Calculated properties

Compound	Functional	Remark	Valence band offset (film relative to the substrate) [eV]	Conduction band offset (film relative to the substrate) [eV]
film of Ca₂Sn (100) on Ge₂ON₂ (010)	r²SCAN+rVV10 with HSE06 band edges	-	4.36	0.28
I-42d ZnSiAs2(110) on Fd-3m Si(110)	HSE06 hybrid DFT	not checked against measurements	-0.15	0.42
film of SrIn₂O₄ (001) on AlInAs₂ (112) [zincblende (110)]	r²SCAN+rVV10 with HSE06 band edges	-	-2.65	-0.56
P42/mnm GeO2(100) on Pa-3 ZnSe2(100)	r²SCAN+rVV10 with HSE06 band edges	-	-3.11	-1.02
film of Zr₂N₂S (0001) on Hf₂N₂S (0001)	r²SCAN+rVV10 with HSE06 band edges	-	-0.14	-0.46
film of PbZrO₃ (100) on As₂S₃ (010)	r²SCAN+rVV10 with HSE06 band edges	-	-0.19	0.64
film of BaO (100) on TiO₂ (112) [I4₁/amd]	r²SCAN+rVV10 with HSE06 band edges	-	2.97	2.61
film of AlInN₂ (100) [wurtzite (11-20)] on As₂Te₃ (001)	r²SCAN+rVV10 with HSE06 band edges	-	-1.11	0.74